{"formula": "Ge(100)-(2×1), with one H on each dimer atom", "case": "etch step (*Ge)2GeBr2 + Br2(g) → (*Ge)GeBr3 + *GeBr (Br2 breaking the Ge-Ge back bond; once the site has reacted with 1 HBr), 1.28 nm² cell", "xc": "r²SCAN+rVV10", "change in the cell's outward dipole (after the step, with any gaseous product gone, from the surface before the step) [e Å]": -0.34}
{"formula": "reaction MoH2Cp2* + H* → MoH2(Cp)* + CpH* on Si-terminated Mo5Si3(110)", "xc": "optB88-vdW//rev-vdW-DF2", "remark": "the same calculation in rev-vdW-DF2 missed its lab check; the path may rise further; only an estimate, as no saddle converged", "activation barrier from the separately adsorbed reactants [eV]": 1.37}
{"formula": "clean Ru(0001)", "case": "C atom (bonded to 3 H and C) of intact adsorbed Si(nPr)(OMe)3, θ = 0.63 nm⁻²", "xc": "r²SCAN on r²SCAN+rVV10 geometries", "Bader charge of C (ground state) [e]": 0.00, "Bader charge of C (with the core hole, counting its charge) [e]": -1.11, "adsorbate's gain of Bader electrons with the core hole (which overstates the charge transfer)": 0.30}
{"formula": "Co(iPr-amd)2 adsorbed on Si-terminated CoSi2(111) precovered with 4.0 CH3 per nm²", "case": "1.49 nm² cell, iPr-amd: N,N'-diisopropylacetamidinate", "xc": "RPBE//rev-vdW-DF2", "remark": "the same calculation in rev-vdW-DF2 missed its lab check on clean surfaces; may be bound too weakly, as this method favours another spin; it binds differently on the clean surface", "change in adsorption energy from the clean surface (positive if weaker) [eV]": -0.27}
{"formula": "second intermediate in the aqueous cleavage of the Si-Si bond of SiF3-Si(GeH3)3 (a cluster model of SiGe) by water", "case": "3 further explicit waters, in pure water, associative path; at this point: with the bond broken and a new group on the center", "xc": "B3LYP-D4/C-PCM", "Si-Si distance (bond to the leaving group) [Å]": 4.206, "Si-O distance (new bond) [Å]": 1.590, "angle between the new bond and the bond to the leaving group [degrees]": 79}
{"formula": "gaseous TeH(NiPr2)", "case": "name: (diisopropylamido)hydridotellurium", "xc": "ωB97M-V without VV10//ωB97X-D3(BJ)", "remark": "not checked against measurements", "mean static electronic polarizability [Å³]": 18.2}
{"formula": "diamond cubic Si", "sg": "Fd-3m", "case": "Au on Si's site next to interstitial Na, charge -1, spin 1/2, about C1 symmetry, nucleus: Au with 4 Si at 2.33 to 2.50 Å and 1 Na at 2.57 Å, part of the defect, 2.5 Å from the atom with the most spin", "xc": "HSE06", "net spin on the atom (in its Voronoi cell) [electrons]": 0.188, "net p spin on the atom (in its PAW sphere) [electrons]": 0.064, "net d spin on the atom (in its PAW sphere) [electrons]": 0.066}
{"formula": "P-doped silica glass (PSG, atomic P/Si = 1/8, Si₃₂P₄O₇₄ supercell)", "case": "reaction P=O + H2 → P(H)-OH of one molecule with one P=O bond, at one representative 1.45 Å bond, attacked P with P–O bond lengths of 1.45, 1.57, 1.58 and 1.58 Å, double-bonded O bound to 1 P", "xc": "transition-state theory on r²SCAN+rVV10", "remark": "not checked against measurements; the glass is a bond-switching model; no tunnelling or back reaction", "log10 of the prefactor in s⁻¹ (including the zero-point term, 900 °C)": 11.0}
{"formula": "bare Ir(111)", "case": "band of the antisymmetric C-H stretch of CH3 bonded to Si (6 modes per cell) at the reacting site before the step Cl* + SiMe3* → SiMe3Cl (earlier: SiMe3Cl dissociates at its bond to Cl), 1.0 nm² cell", "xc": "PBEsol", "remark": "not checked against measurements", "infrared intensity (per cell, field normal to the surface) [km/mol]": 18}
{"formula": "alpha-Al2O3", "sg": "R-3c", "case": "Cl on O's site next to Zn on Al's site, charge +1, spin 1/2, about C1 symmetry, nucleus: Al with 6 O at 1.82 to 2.01 Å, 1.87 Å from the atom with the most spin", "xc": "HSE06", "remark": "the isotropic part lacks core polarization", "principal ²⁷Al hyperfine value (smallest in size) [MHz]": -24.5, "principal ²⁷Al hyperfine value (middle in size) [MHz]": -27.4, "principal ²⁷Al hyperfine value (largest in size) [MHz]": -28.1}
{"formula": "monoclinic HfO2", "sg": "P21/c", "case": "C on O's site next to La on Hf's site, on the O site with 3 Hf neighbours at a mean 2.08 Å, net spin 0 μB at charge +3 and 1 μB at charge +2", "xc": "r2SCAN", "remark": "it has rearranged away from the named sites", "mass-weighted displacement ΔQ between the charge states (+3/+2) [amu^½ Å]": 2.63, "largest displacement of an atom between the charge states (+3/+2) [Å]": 0.18}
{"formula": "clean Re(0001)", "case": "ordered monolayer of the amine C18H39N (R-NH2 → RNH2*, R = octadecyl), molecular coverage 5.08 nm⁻², 1 per periodic cell", "xc": "optB88-vdW on rev-vdW-DF2 geometries", "remark": "this kind of calculation missed its lab check; such changes were mostly too negative; noisy by about 0.05 eV", "change in work function on coating [eV]": -3.08}
{"formula": "hydroxylated monoclinic ZrO2(-111), with 4.5 bridging OH per nm²", "case": "Si atom (bonded to 3 O and C) of intact adsorbed (3-aminopropyl)triethoxysilane, coverage 0.75 per nm²", "xc": "r²SCAN on r²SCAN+rVV10 geometries", "remark": "a bond of the surface opens", "Bader charge of Si (ground state) [e]": 3.08, "Bader charge of Si (with the core hole, counting its charge) [e]": 2.93, "adsorbate's gain of Bader electrons with the core hole (which overstates the charge transfer)": 0.09}
{"formula": "amorphous In-Ga-Zn-O (In:Ga:Zn = 10:1:1)", "case": "In atom (bonded to 6 O at 2.04 to 2.43 Å), sample 6, generated by quenching, no defect introduced", "xc": "r2SCAN", "remark": "such values missed their lab check, which had only other elements; a learned potential made the glass", "quadrupole coupling C_Q of ¹¹⁵In [MHz]": -269, "field-gradient asymmetry η": 0.54}
{"formula": "the reaction Co(EtCp)2(g) + 5 HCHO(g) → Co(s) + 2 cyclo[C(CHCH3)CHCHCHCH](g) + 5 CO(g) + 6 H2(g)", "xc": "ωB97M-V with measured sublimation enthalpies", "remark": "this method missed its lab check", "reaction enthalpy at 298 K [eV]": 1.73}
{"formula": "a-In-Ga-O (cation ratio In:Ga = 1:2)", "case": "O atom (bonded to 1 In and 2 Ga; 3.16 Å from the defect) at interstitial H (charge -1; as H on metal; nearest metals Ga at 1.7 Å, In at 1.9 Å, Ga at 3.0 Å, Ga at 3.3 Å and In at 3.3 Å)", "xc": "r2SCAN", "remark": "such values missed their lab check; a learned potential made the glass; usually not the lowest form at this charge", "quadrupole coupling C_Q of ¹⁷O [MHz]": 5.89, "field-gradient asymmetry η": 0.36}